Computed values

Compound	Space group	Theory	Average volume per atom [Å³ per atom]
Pb5SrTe6	C2/m, #12	r2SCAN meta-GGA	35.5